- melt-quenched amorphous InGaZnO4 (quench rate 3 K/ps), O atom (bonded to 1 In and 3 Ga; 2.48 Å from the defect) at interstitial H (charge -1; as a hydroxyl; nearest metals Zn at 2.5 Å, Ga at 2.7 Å, Ga at 2.8 Å, Zn at 2.8 Å and In at 2.9 Å): r2SCAN (remark: such values missed their lab check; a learned potential made the glass; metals trap two of the electrons, and in HSE06 such forms are almost never as stable as charge +1) NQCC C_Q for ¹⁷O -3.01 MHz, asymmetry parameter η of the electric field gradient tensor 0.64